Calculated properties

According to DFT-r2SCAN, a Zn atom (bonded to 4 O; 3.24 Å from the defect) at interstitial H (charge -1; as H on metal; nearest metals Zn at 1.7 Å, Ga at 1.8 Å, Zn at 2.2 Å, Ga at 2.9 Å and Ga at 3.1 Å) in amorphous InGaZnO4 with a low mass density of 5.53 g cm⁻³ (remark: not checked against measurements; a learned potential made the glass; usually not the lowest form at this charge; without the cell's charged background, about 0.2 eV higher per unit of positive charge; with the core hole its sign may differ) has a Zn 1s XPS binding energy shift (initial-state approximation) referenced to the mean of all Zn sites in the defect-free film of 0.09 eV and an initial-state Zn 1s core-level binding energy shift relative to the same atom in the defect-free structure of -0.02 eV.